Calculated properties

We ran r²SCAN on K3AgO2 (Ibam) and found that its static dielectric constant is 7.6.

We ran GGA-PBEsol on MgZrN2 (R-3m) (at 10 GPa) and found that its static dielectric constant is 39.8.

We ran r²SCAN on BeAlSiP3 (Cc) and found that its static dielectric constant is 10.0.

We ran r²SCAN+D3(BJ) on Zn2ZrO4 (Imma) and found that its static dielectric constant is 17.6.

We ran GGA-PBEsol on Cs2MgPbSe3S (Cm) (remark: doubtful) and found that its static dielectric constant is 9.4.

When LaY2LuO6 (P3m1) (biaxial ε_∥ = -1.5%, (0001) plane) is calculated with GGA-PBEsol, the static dielectric constant is 20.6.

We ran GGA-PBEsol on GaPOS3 (P1) (+1.2% strain applied along the [001] axis) and found that its static dielectric constant is 7.9.

We ran r²SCAN on Ca6STeSe4 (C2/m) and found that its static dielectric constant is 11.6.

When Tl3GaO4Cl4 (Fmm2) is calculated with r²SCAN+D4, the static dielectric constant is 11.8.

We ran GGA-PBEsol on AlN (Fm-3m) (biaxial ε_∥ = -1.2%, (001) plane) and found that its static dielectric constant is 17.9. In the lab, unstrained AlN (wurtzite, P63mc) shows a static permittivity of 9.14 (300 K, reflectivity).

When Mg2Hf3GeO10 (Cm) is calculated with GGA-PBEsol, the static dielectric constant is 13.6.

We ran r²SCAN on rock-salt ZnO and found that its static dielectric constant is 24.3. Measurements on ZnO (P63mc) find a static permittivity of 9 (300 K, bulk material).